We ran DD-r2SCANH on Ba$_{2}$BiI (R$\bar{3}$m) and found that its theoretical widest gap near the Fermi level is 1.832 eV and its theoretical gap between filled and empty levels is 1.832 eV.
We ran optB88-vdW on ZnSe (11$\bar{2}$0) (R3m) (slab thickness = 4.0 Å) and found that its theoretical band gap is 3.00 eV. In experiments on bulk ZnSe (F-43m), the band gap is 2.67 eV (300 K, direct).
When an Ag atom occupying a Ru lattice site (Ag$_{Ru}$) in MgRuIn$_{2}$ (Cmcm) (on 1 of 6 sublattice sites) is calculated with MACE-MPA-0 (machine-learned potential), the substitution energy is -0.07 eV.
When ScPtNiGa (10$\bar{1}$0) (P6$_{3}$mc) (slab thickness = 7.2 Å) is calculated with r2SCAN, the surface energy is 2.00 J/m2.
We ran rVV10 on TiPt$_{3}$SSe$_{7}$ (Cm) (remark: doubtful: it relaxed to a cell whose proportions differ from the given one's by over 8%) and found that its density of states within about 0.4 eV of the Fermi level is 0.306 states/eV per atom.
We ran r2SCAN+rVV10 on NbNi$_{3}$ (0001) (P6$_{3}$/mmc) (slab thickness = 4.3 Å) and found that its work function is 4.98 eV.
When Al$_{5}$N$_{3}$As$_{2}$ (C2) is calculated with PET-MAD-S 1.6 (machine-learned potential), the bulk modulus is 139 GPa.
We ran PET-OMat-S (machine-learned potential) on a Mn atom occupying a Si lattice site (Mn$_{Si}$) in Nb$_{5}$Si$_{3}$ (P6$_{3}$/mcm) (on 1 of 12 sublattice sites) and found that its substitution energy is 1.77 eV.